{"compound": "C7Ge5Ti2", "space_group": "R3m, #160", "system": "-2.4% biaxial strain in the (0001) plane", "method": "rev-vdW-DF2", "calculated minimum vertical band gap [eV]": 1.297}
{"compound": "Ba3SSe2", "space_group": "P-3m1, #164", "method": "GW (G0W0@HSE06)", "calculated minimum vertical band gap [eV]": 3.908}
{"compound": "ordered Cd0.2Mg0.8O", "space_group": "I-4m2, #119", "method": "GW (G0W0@HSE06)", "calculated minimum vertical band gap [eV]": 4.151}
{"compound": "BiSc3SeTe5", "space_group": "Cm, #8", "system": "+1% biaxial strain in the (100) plane", "method": "M05-2X", "calculated minimum vertical band gap [eV]": 3.610}
{"compound": "ZrTe2S6", "space_group": "C2/m", "system": "-1% biaxial strain in the (001) plane", "method": "HSE06+D3(BJ)", "calculated minimum vertical band gap [eV]": 1.290, "elastic strain energy [meV atom⁻¹]": 1.210, "direction-averaged in-plane stress σip (positive for tension) [GPa]": -0.890}
{"compound": "cubic magnesium fluorozirconate", "method": "GW (G0W0@r2SCAN)", "calculated minimum vertical band gap [eV]": 11.44}
{"compound": "zinc-blende Si0.5Ge0.5", "space_group": "F-43m, #216", "system": "+3% shear strain between [001] and [110]", "method": "HSE03", "calculated minimum vertical band gap [eV]": 2.151}
{"compound": "BaHf2O6Sr", "space_group": "R3, #146", "system": "+2.25% shear strain between [0001] and [11-20]", "method": "DFT-PBEsol", "calculated minimum vertical band gap [eV]": 4.535}
{"compound": "magnesia (MgO)", "space_group": "P42/mnm, #136", "method": "DD-r2SCANH", "calculated minimum vertical band gap [eV]": 7.195, "measured": "MgO (NaCl type, Fm-3m): band gap = 8.0 eV"}
{"compound": "O6SSrZr", "space_group": "P312, #149", "method": "GW (G0W0@PBEsol)", "calculated minimum vertical band gap [eV]": 4.344}
{"compound": "Ba2IO6Tl", "space_group": "R3, #146", "system": "on the lattice of Sr2TlIO6", "method": "GW (G0W0@PBE)", "calculated minimum vertical band gap [eV]": 3.525}
{"compound": "ordered Sn0.25Si0.75", "space_group": "Cm, #8", "system": "-1.5% biaxial strain in the (001) plane", "method": "DFT-PBEsol", "remark": "doubtful: the gap is so narrow that the bands may be crossed or inverted", "calculated minimum vertical band gap [eV]": 0.437}
{"compound": "Ag2S2SeSn", "space_group": "Cmc21, #36", "method": "DFT (r2SCAN)", "calculated minimum vertical band gap [eV]": 0.459}
{"compound": "Ag2PbS2", "space_group": "P-3m1, #164", "method": "PBE0+SOC", "calculated minimum vertical band gap [eV]": 1.459}
{"compound": "CdGa4Sb4Se", "space_group": "R3m, #160", "method": "hybrid DFT (HSE06)", "calculated minimum vertical band gap [eV]": 0.745}
{"compound": "Ca4ClHN2", "space_group": "R-3m, #166", "method": "HSE12", "calculated minimum vertical band gap [eV]": 3.566}